First-principles data

the Boltzmann equation for a metal (r²SCAN, scaled by Ziman's formula, with PBEsol's spin-orbit correction) gives monoclinic C₄Ta₂Ti₃ (space group No. 12) (spin-orbit: if heavy) a phonon-limited electrical resistivity at 77 K from the Ziman formula of 2.58 μΩ-cm.
r2SCAN meta-GGA predicts that HoTiSi (space group P4/nmm) has a modulus of rigidity (G) of 61 GPa and a modulus of elasticity of 151 GPa.